DFT results

Sc/F co-substituted polar orthorhombic Hf0.5Zr0.5O2, Sc at 3.12% of the cation sublattice and F at 1.56% of the anion sublattice, fully relaxed, one Zr16Hf15ScO63F special quasirandom structure (SQS), single-domain, x_1 along the long axis and x_3 along P, with P referenced to fluorite / HSE06 (remark: not checked against measurements) / d33 -1.5 pm/V / d31 -4.0 pm/V / d32 -2.0 pm/V / d15 -3.8 pm/V / d24 6.0 pm/V / d33,f of a substrate-clamped film along the c axis -3.21 pm/V
polar orthorhombic (space group No. 29) Hf0.5Zr0.5O2 with Mg on 3.12% of cation sites, compensating V_O on 1.56% and uncompensated V_O on 1.56% of O sites, fully relaxed, one Zr16Hf15MgO62 special quasirandom structure (SQS), single-domain, x_1 along the long axis and x_3 along P, with P referenced to fluorite / HSE06 (remark: not checked against measurements) / d33 -1.3 pm/V / d31 -2.1 pm/V / d32 -1.9 pm/V / d15 -0.3 pm/V / d24 11.3 pm/V / d33,f of a substrate-clamped film along the c axis -2.33 pm/V
polar orthorhombic (Pca21) HfO2 with S on 3.12% of the anion sites, zero external stress, Hf32O62S2 periodic cell, one domain, index 1 for the long axis and 3 for the polar axis, pointing along P relative to fluorite / PBEsol (remark: not checked against measurements) / d33 -2.8 pm/V / d31 -1.8 pm/V / d32 -2.1 pm/V / d15 -2.1 pm/V / d24 8.8 pm/V / d33,f of a substrate-clamped film along the c axis -4.10 pm/V
polar orthorhombic (Pca21) HfO2 with Sr on 3.12% of the cation sites and Ta on 6.25% of the cation sites, stress-free, one quasi-random Hf29Ta2SrO64 cell, single domain, axis 1 the long one and 3 along the polarization as counted from fluorite / LDA (remark: not checked against measurements) / d33 -2.6 pm/V / d31 -1.7 pm/V / d32 -1.7 pm/V / d15 -1.4 pm/V / d24 8.0 pm/V / d33,f of a substrate-clamped film along the c axis -3.86 pm/V
carbon-doped polar orthorhombic Hf0.5Zr0.5O2 (space group Pca2_1), C on 1.56% of anion sites, compensating V_O on 1.56% of O sites, fully relaxed, one Hf16Zr16CO62 special quasirandom structure (SQS), single-domain, x_1 along the long axis and x_3 along P, with P referenced to fluorite / HSE06 (remark: not checked against measurements) / d33 -0.8 pm/V / d31 -3.7 pm/V / d32 -1.7 pm/V / d15 -2.9 pm/V / d24 8.1 pm/V / d33,f of a substrate-clamped film along the c axis -2.29 pm/V